DFT results

LDA gives TiTaCN (R3m) (at 4 GPa) a cell volume per atom of 9.9 A^3/atom.

r²SCAN+rVV10 predicts that a two-dimensional (2D) nanosheet of TiSn₂S₆ (+1.5% biaxial strain in its plane) has a calculated minimum direct band gap of 1.291 eV.

PBE+D3(BJ) predicts that MoSTe (R3m) (+2.4% biaxial strain in the (0001) plane) has a unit-cell edge length a of 3.407 Å, a c of 18.84 Å, a ρ_calc of 6.721 g cm⁻³, an average nearest-neighbor distance of 2.534 Å, a min. S–1NN distance of 2.439 Å and a longest S bond length in the first coordination shell of 2.439 Å.

PBE+D3(BJ) predicts that CuP₂SbSe₆ (C2) (remark: doubtful) has an electron band mass of 0.51 m₀.